Calculated properties

Formula; Symmetry; System; Functional; Calculated minimum direct energy gap [eV]
cubic CaYAuGe; #216; (110)-oriented surface, 5.0 Å film; LDA; 0.670